Calculated properties

With LDA (VWN), we obtain for Mn2FeCo [P4/mmm] (+2% uniaxial strain along [001]) (remark: doubtful: it includes the strain energy of another functional's geometry) a strain energy per atom of 4.524 meV per atom. With PET-OMAD-S (machine-learned potential), we obtain for GaAl7As8 [C2/m] (-0.75% uniaxial strain along [100]) a strain energy per atom of 0.376 meV per atom and a uniaxial stress σ (positive in tension) of -0.882 GPa. Calculations on TiHfSr₂O₆ [Pmm2, No. 25] (under biaxial strain of +3% in the (100) plane, other dimensions fixed) with PET-OMat-S (machine-learned potential) yield a strain energy per atom of 20.80 meV per atom and a mean in-plane stress σ_∥ (positive = tensile) of 7.423 GPa. Calculations on Y2Sc4InN7 [I4mm] (+1.5% shear strain between [100] and [001]) with GGA-PBEsol yield a strain energy per atom of 1.150 meV per atom and a τ_shear of 1.993 GPa. With rev-vdW-DF2, we obtain for TaMo2ReS8 [Pmm2] (-1.5% biaxial strain in the (010) plane) a strain energy per atom of 7.378 meV per atom and a mean in-plane stress σ_∥ (positive = tensile) of -4.295 GPa. With PET-OMat-S (machine-learned potential), we obtain for AlIn₃P₂As₂ [Cm, No. 8] (biaxially strained by +2% in the (001) plane) a strain energy per atom of 6.449 meV per atom and a mean in-plane stress σ_∥ (positive = tensile) of 1.925 GPa. Calculations on BN (boron nitride) [Fmm2, No. 42] (uniaxially strained by +2% along [010], zero transverse strain) with rev-vdW-DF2 yield a strain energy per atom of 0.208 meV per atom and a uniaxial stress σ (positive in tension) of 0.634 GPa. With GGA-PBEsol, we obtain for Ta₂Ba₄O₉ [P6₃/m, No. 176] (biaxially strained by -2.4% in the (0001) plane) a strain energy per atom of 9.636 meV per atom and a mean in-plane stress σ_∥ (positive = tensile) of -3.778 GPa. Calculations on CoPdOSe [R3m, No. 160] (+0.75% [0001] uniaxial strain) with CHGNet 0.3.0 (machine-learned potential) yield a strain energy per atom of 0.127 meV per atom and a uniaxial stress σ (positive in tension) of 0.332 GPa. With MACE-MPA-0 (machine-learned potential), we obtain for epsilon-Ag3Sn [Pmmn] (+2.4% biaxial strain in the (001) plane, other dimensions held) a strain energy per atom of 8.811 meV per atom and a mean in-plane stress σ_∥ (positive = tensile) of 2.864 GPa. Calculations on HfKCsF₆ [P3m1, No. 156] (under biaxial strain of +2.4% in the (0001) plane, other dimensions fixed) with GGA-PBEsol yield a strain energy per atom of 2.012 meV per atom and a mean in-plane stress σ_∥ (positive = tensile) of 1.217 GPa. With PET-OMat-S (machine-learned potential), we obtain for Zn₂Hg₄Se₃Te₃ [Pm, No. 6] (biaxially strained by +2% in the (100) plane) a strain energy per atom of 4.937 meV per atom and a mean in-plane stress σ_∥ (positive = tensile) of 1.249 GPa. Calculations on MgZnO2 [P-3m1] (-1.2% uniaxial strain along [11-20]) with rigid-ion Morse (force field) yield a strain energy per atom of 1.166 meV per atom and a uniaxial stress σ (positive in tension) of -3.379 GPa. With GFN1-xTB (tight binding), we obtain for α-trisilicon tetranitride (biaxially strained by -1.5% in the (112̄0) plane) a strain energy per atom of 5.532 meV per atom and a mean in-plane stress σ_∥ (positive = tensile) of -5.250 GPa. Calculations on Ga₂InScO₆ [Cm, No. 8] (biaxially strained by +1% in the (001) plane) with GGA-PBEsol yield a strain energy per atom of 1.572 meV per atom and a mean in-plane stress σ_∥ (positive = tensile) of 2.368 GPa. Calculations on HgCdSe₂ [P3m1, No. 156] (biaxially strained by -3% in the (112̄0) plane) with Stillinger-Weber (force field) yield a strain energy per atom of 14.91 meV per atom and a mean in-plane stress σ_∥ (positive = tensile) of -2.898 GPa.